DFT results

Task: estimate the r2SCAN on HSE06 geometries result for a Pd dopant on a Zn site in zinc oxide (ZnO) (q = -1, S = 1/2, approximate Cs symmetry).
Answer: spin population summed over all O atoms 0.26 electrons, spin population summed over all Pd atoms 0.71 electrons and spin population summed over all Zn atoms 0.03 electrons

Q: What does DD-PBE0 on HSE06 geometries give for Pb on Zr's site in monoclinic ZrO2 (P21/c) (charge -1, spin 1/2, about C1 symmetry) (remark: this charge is never the stable one)?
A: The spin population summed over all O atoms is 0.62 electrons, the spin population summed over all Pb atoms is 0.33 electrons and the spin population summed over all Zr atoms is 0.05 electrons.

Q: What does DFT-HSE06 give for Y on Sn's site in rutile SnO2 (P42/mnm) (charge +1, spin 1, about C2v symmetry)?
A: The spin population summed over all O atoms is 2.04 electrons, the spin population summed over all Sn atoms is -0.03 electrons and the spin population summed over all Y atoms is -0.01 electrons.